First-principles data

Crystal, Space group, System, Method, Remark, Energy of substitution [eV]
Ba4CaAl5Sn, P-6m2, "Pb-for-Sn substitution, sublattice concentration 1/4", PET-MAD-S 1.6 (machine-learned potential), -, 0.1
normal spinel MgAl2O4, -, "Pb-for-Mg substitution, sublattice concentration 1/8", PBEsol+D3(BJ), doubtful: it includes the strain energy of another functional's geometry, 6.3
post-perovskite MgGeO3, Cmcm, "Sn substituting for Mg, 1 in 6", BLYP, doubtful: it includes the strain energy of another functional's geometry, 5.2
MgAg2InF7, Imma, "Tl-for-In substitution, sublattice concentration 1/4", DFT (PBEsol), -, 2.8
Zr3In2Al, P4/mmm, "Zn substituting for Al, 1 in 4", DFT (LDA), doubtful: it includes the strain energy of another functional's geometry, 0.4
TaNb4VN6, R3, "Fe-for-vanadium substitution, sublattice concentration 1/4", hybrid DFT (HSE06), -, 2.0
ScW2Al4, I4/mmm, "Sn-for-Al substitution, sublattice concentration 1/16", DFT (PBEsol), -, 0.8
NbW2S3Te3, Cm, "As substituting for S (site 2 of 3), 1 in 9", rVV10, -, 1.7